DFT results

## clean CoSi2(111) surface with Si–Co–Si trilayer termination, surface Co atom (bonded to 7 Si, and to C of the adsorbate; 0.5 Å below the adsorbate-free surface's top heavy atom) beside reacted CF2 (split into CF (on Co and Si) and F (on Si)), coverage 0.91 per nm²
r2SCAN ΔSCF on r2SCAN+rVV10 geometries results
remark: its lab check passed, but had no case like this; its calibration, in a metal, may not carry over; other products may be lower
binding energy Eb of the cobalt 2p3/2 level with respect to the Fermi energy after calibration to one experimental line: 778.32 eV

## bare Co(0001), surface Co atom (bonded to 9 Co, and to 2 C of the adsorbate; 0.1 Å above the adsorbate-free surface's top heavy atom) beside the adsorbed product of the step aniline → NHPh* + H* (aniline dissociates at a bond to H), coverage 1.19 per nm²
RPBE ΔSCF on r2SCAN+rVV10 geometries results
remark: its lab check passed, but had no case like this; its calibration, in a metal, may not carry over; the product may have lower forms; about the mean of a spin-split line
binding energy Eb of the cobalt 2p3/2 level with respect to the Fermi energy after calibration to one experimental line: 778.20 eV